Computed values

Ga4SnSb2Te (I-42m), Cl substituting for Te, 1 in 4
functional: HSE
remark: doubtful
substitutional energy: 0.9 eV

RbCl$_{2}$F (No. 123), neutral fluorine-site vacancy, simulation box of 32 atoms
functional: DFT-LDA
total spin moment m$_{s}$ of the cell: 1 Bohr magnetons
maximum spin magnetic moment on a single atom: 0.513 Bohr magnetons

ordered Na$_{0.75}$Li$_{0.25}$S (No. 21)
functional: r²SCAN
formation energy from the elements: -0.9 eV/atom

MgZn3Sn2O8 (C2/m), N substituting for O (next to 1 Mg, 2 Sn and 1 Zn), 1 in 16
functional: r²SCAN
lattice parameter a: 10.56 angstrom
unit cell dimension b: 6.245 angstrom
c-axis lattice parameter: 6.013 angstrom
avg. dopant–NN distance (4 neighbors): 2.150 angstrom
relative variation of the volume per atom: 0.839 %

TlHfS2F (P21/m)
functional: GGA-PBEsol
atomic volume: 23 Å^3/atom

TiPd$_{9}$Al$_{2}$ intermetallic (No. 123), neutral palladium-site vacancy (site 2 of 4), 48-atom cell, μ$_{i}$ = μ$_{i}$(pure element)
functional: r²SCAN
E$_{form}$: 1.4 eV

(110)-oriented half-Heusler TiRhSb surface, 6.4 Å thin film
functional: GGA-PBEsol
computed band gap: 0.0 eV

BaLaTe2 (R-3m), (10-10) surface, 5.4 Å film
functional: r²SCAN
electron work function: 2.9 eV

RuOsTe$_{4}$ (ruthenium osmium telluride) (No. 10)
functional: PET-OMAD-S (machine-learned potential)
bulk modulus B: 114 GPa

Ag$_{4}$Cu intermetallic (No. 129)
functional: AM05
density of states within about 0.2 eV of the Fermi energy: 0.281 states/eV per atom

Sc$_{2}$CS (No. 166), neutral scandium-site vacancy, simulation box of 28 atoms
functional: r²SCAN
average outward displacement of the defect's nearest neighbors: 0.100 angstrom
maximum host-atom displacement: 0.172 angstrom

In$_{6}$NP$_{5}$ (No. 25), germanium dopant on an indium site (site 4 of 4), on 1 of 12 sublattice sites
functional: r²SCAN
computed ε(lowest unoccupied) − ε(highest occupied): 0.000 eV

Ba5Al5P (P-6m2), neutral P-on-Al antisite (6-fold site), 44-atom cell, from the pure elements
functional: r²SCAN+SOC
E$_{form}$: -0.4 eV

Sn4S3Se3Te2 (Pm)
functional: r²SCAN+rVV10
atomic volume: 27 Å^3/atom

MgNi$_{2}$Sb (magnesium nickel antimonide) (No. 225), lead dopant on an antimony site, on 1 of 8 sublattice sites
functional: LAK
remark: doubtful: it includes the strain energy of another functional's geometry
substitutional energy: 1.1 eV

Fe$_{2}$Pd$_{4}$Ni$_{5}$ intermetallic (No. 12)
functional: EAM (force field)
VRH shear modulus G: 45.77 GPa
polycrystalline Young's modulus (Hill): 124.7 GPa
maximum zone-centre vibrational frequency of the computational cell: 251.5 1/cm
ν (Hill average): 0.363
longitudinal sound velocity v$_{l}$ (polycrystalline): 4.630 km s⁻¹
polycrystalline transverse sound velocity: 2.148 km s⁻¹

MoOI$_{4}$ (No. 1)
functional: r²SCAN+rVV10
mass per unit volume: 5.604 g cm⁻³
⟨d$_{NN}$⟩: 2.436 angstrom
average nearest-neighbor distance for iodine atoms: 2.713 angstrom

In$_{7}$AlPAs$_{7}$ (No. 25), neutral antisite indium on the arsenic sublattice (site 7 of 7), simulation box of 32 atoms
functional: HSE
computed ε(lowest unoccupied) − ε(highest occupied): 0.000 eV

CdZn$_{2}$HgSe$_{3}$Te (No. 8)
functional: GGA-PBEsol
atomic volume: 27 Å^3/atom

Mo2SeTe3 (P1), I substituting for Se (site 1 of 2), 1 in 4
functional: vdW-DF2
remark: doubtful: it includes the strain energy of another functional's geometry
substitutional energy: 1.0 eV

Co$_{2}$NiCu$_{3}$ intermetallic (No. 156), (11$\bar{2}$0)-oriented surface, 3.7 Å thin film
functional: GGA-PBEsol
⟨d$_{NN}$⟩: 2.338 angstrom
extent of the slab's atomic coordinates along the surface normal: 2.428 angstrom
shortest nearest-neighbor distance: 2.126 angstrom

α-ZrNCl, nanosheet, 1-layer
functional: rVV10
ionization potential (IP): 6.6 eV

CaLaAuSn intermetallic (No. 216), lead dopant on a tin site, on 1 of 8 sublattice sites
functional: PBEsol+D3
computed ε(lowest unoccupied) − ε(highest occupied): 0.000 eV

ScIr$_{2}$In intermetallic (No. 123), silver dopant on an iridium site, on 1 of 16 sublattice sites
functional: HSE
density of states within about 0.4 eV of the Fermi energy: 0.235 states/eV per atom

CoIn2 (Fddd), (100) surface, 6.4 Å film
functional: HISS
total magnetic moment per atom: 0.6 μB per atom

Fe$_{3}$Al$_{2}$B$_{2}$ (iron aluminum boride) (No. 65), (100)-oriented surface, 4.3 Å thin film
functional: GGA-PBEsol
density of states within about 0.2 eV of the Fermi energy: 0.916 states/eV per atom
spin polarisation in the vicinity of the Fermi level: -24.60 %
maximum spin magnetic moment on a single atom: 2.487 Bohr magnetons

UIrSn intermetallic (No. 189)
functional: HSE
computed band gap: 0.0 eV

(100)-oriented Mg$_{2}$Zn$_{3}$S$_{4}$Se surface (No. 119), 7.8 Å thin film
functional: r²SCAN+D3(BJ)
remark: doubtful: it includes the strain energy of another functional's geometry
surface energy: 0.7 J/m^2

Ca$_{3}$In$_{4}$Ge$_{2}$ (calcium indium germanide) (No. 157), aluminum dopant on an indium site (12-fold site), on 1 of 12 sublattice sites
functional: HSE
remark: doubtful: it includes the strain energy of another functional's geometry
substitutional energy: 0.2 eV

Y$_{2}$Se$_{2}$Te (No. 71), antimony dopant on a tellurium site, on 1 of 7 sublattice sites
functional: HSE
substitutional energy: 2.0 eV

PbSnSe$_{2}$ (lead tin selenide) (No. 10), phosphorus dopant on a selenium site (site 4 of 4), on 1 of 16 sublattice sites
functional: GGA-PBEsol
remark: doubtful
substitutional energy: 1.2 eV

BaLaAgS$_{3}$ (barium lanthanum silver sulfide) (No. 63), bismuth dopant on a sulfur site (5-fold site), on 1 of 18 sublattice sites
functional: TM
total spin moment m$_{s}$ of the cell: 1 Bohr magnetons
maximum spin magnetic moment on a single atom: 0.308 Bohr magnetons